Calculated properties

Within PET-OMAD-S (machine-learned potential), Hf₂ZrSe₃Te₃ (space group P31m) (remark: doubtful: it includes the strain energy of another functional's geometry) is found to have a formation energy referenced to the P3m1 phases of ZrSeTe and HfSeTe of 0.318 meV atom⁻¹.
HfZr₂Se₃Te₃ (space group P31m) was studied in HISS+SOC (remark: doubtful: it includes the strain energy of another functional's geometry), where its formation energy referenced to the P3m1 phases of ZrSeTe and HfSeTe equals -0.070 meV atom⁻¹.